Computed values

formula, case, method, remark, result
α-quartz silica, "Al–Al complex (AlSi–AlSi), defect charge -1, C1 point symmetry", r2SCAN, -, "interatomic distance d_Al–O from the defect Al, averaged over 3 adjacent O atoms 1.714 angstrom; net μ_spin 1 Bohr magnetons"
C-type yttrium oxide, "Al–Zr complex (AlY–ZrY), defect charge -1, C1 point symmetry", RPBE at r2SCAN's lattice, the structure may be metastable in r2SCAN, "interatomic distance d_Al–O from the defect Al, averaged over 3 adjacent O atoms 1.853 angstrom"